Simulation summary

HSE run on monoclinic Cl2O2Pb2Zn (C2/m) finished: calculated smallest direct band-gap energy E_g,dir = 3.65 eV, bandgap calculated with spin–orbit coupling (SOC) = 3.34 eV, calculated E_g^dir (with SOC) = 3.44 eV
r²SCAN run on monoclinic Pt4Si2Y3 (C2/m) finished: shortest Pt–Si bond length = 2.39 angstrom, shortest Y–Pt bond length = 2.90 angstrom